Task: estimate the r2SCAN+rVV10 result for NaLi2Sb (Fm-3m).
Answer: density 3.38 g/cm³, energy above competing phases -15 meV/atom and cohesive energy 2.49 eV/atom

Task: estimate the DFT (r2SCAN) result for DyHf₄Ru₅ (R3̄m).
Answer: bulk modulus 187 GPa

Q: What does DFT (r2SCAN) give for B2 HfRh?
A: The net magnetic moment is 0.00 μB/atom.

Q: What does r2SCAN+rVV10 give for CsCuPdSe₅ (P2₁/m)?
A: The density is 5.50 g/cm³, the energy above competing phases is -4 meV/atom and the cohesive energy is 3.37 eV/atom.

Task: estimate the DFT (r2SCAN) result for Sc₂Co₃Si₅ (C2/c).
Answer: volume 13.5 Å³/atom

Task: estimate the G0W0 with spin-orbit coupling result for La3AlO6 (Cmc21).
Answer: theoretical band gap 6.87 eV

Task: estimate the DFT (r2SCAN) result for MnPd₄ (I4/m).
Answer: mean energy of a set of vacancies 1.39 eV

Task: estimate the DFT (r2SCAN) result for BiMg₂O₄ (C2/m).
Answer: density 5.93 g/cm³, energy above competing phases 135 meV/atom, cohesive energy 4.48 eV/atom and states at Fermi level 0.06 per eV per atom